Simulation summary

Within LAK on r²SCAN geometries, a Zn atom (bonded to 4 O; 3.87 Å from the defect) at an O vacancy holding one H (charge -1; as H on metal; the missing O was bonded to 2 In and 1 Ga; nearest metals In at 1.9 Å, Ga at 1.9 Å, In at 2.1 Å, Zn at 3.9 Å and Zn at 3.9 Å) in InGaZnO4 in a low-density amorphous state at 5.53 g/cm³ (remark: such values missed their lab check; a learned potential made the glass; metals trap two of the electrons, and in HSE06 such forms are almost never as stable as charge +1) is found to have a quadrupole coupling C_Q of ⁶⁷Zn of 24.6 MHz.